Crystal, System, Functional, Remark, Result
"freestanding Hf0.5Zr0.5O2 membrane with (111) faces and 10 cation layers, derived from the polar oIII polymorph (Pca2_1)", "polar c axis, alternating Hf/Zr planes, 1 × (F⁻ added to the positive face, O → F on the negative face) per 45 Å² surface cell", r²SCAN+rVV10, not checked against measurements, mean bond length in cation layer 1 (counted from the polarization's positive face) 2.124 Å; mean bond length in cation layer 2 (counted from the polarization's positive face) 2.139 Å; mean bond length in cation layer 3 (counted from the polarization's positive face) 2.140 Å; mean bond length in cation layer 4 (counted from the polarization's positive face) 2.140 Å; mean bond length in cation layer 5 (counted from the polarization's positive face) 2.140 Å; mean bond length in cation layer 6 (counted from the polarization's positive face) 2.140 Å
"free-standing (100)-oriented film of polar orthorhombic HfO2 (Pmn21, 8 cation layers thick)", "planes indexed using lattice constants 3.4, 5.1, 3.8 Å, after adsorption of 3 H2O on each face of the 39 Å² cell", r²SCAN+rVV10, not checked against measurements, "mean bond length in cation layer 1 (counted from the surface, mean of both faces) 2.110 Å; mean bond length in cation layer 2 (counted from the surface, mean of both faces) 2.134 Å; mean bond length in cation layer 3 (counted from the surface, mean of both faces) 2.130 Å; mean bond length in cation layer 4 (counted from the surface, mean of both faces) 2.128 Å"